Interstitial C paired with Ti substituting for Rh in metallic rhodium (space group Fm-3m, no. 225) (108-site cell, d_pair = 4.27 Å, 1 host neighbor in common, CN(C–Rh) = 6) was studied in DFT (r2SCAN), where its shortest carbon-rhodium distance equals 2.00 Å.